First-principles data

alpha-Al2O3 in R-3c, interstitial C, charge +1, spin 1/2, about C1 symmetry by PBEsol on HSE06 geometries (remark: this charge is never the stable one) → net spin on all the Al atoms 0.05 electrons, net spin on all the C atoms 0.68 electrons, net spin on all the O atoms 0.27 electrons
w-AlN, Cl(N), net charge +1, electron spin 1/2, roughly Cs local symmetry by DD-PBE0 on HSE06 geometries → net spin on all the Al atoms 0.64 electrons, net spin on all the Cl atoms 0.00 electrons, net spin on all the N atoms 0.35 electrons